Computed values

formula & case & method & remark & shortest bond from adsorbate Ru to surface Al [Å] & shortest bond from adsorbate O to surface Al [Å] & shortest bond from adsorbate C to surface Al [Å] & longest C-C bond length within the adsorbate [Å] & longest C-O bond length within the adsorbate [Å] & Ru-O bond length within the adsorbate [Å] \\
\hline
Ru(CH3C(O)CC(CH3)O)(acac)(CO)2 adsorbed on Al-terminated RuAl(100) & acac: acetylacetonate & rev-vdW-DF2 & a bond is so stretched that an adsorbate may be little more than its pieces & 2.51 & 1.83 & 2.12 & 1.50 & 1.37 & 2.19 \\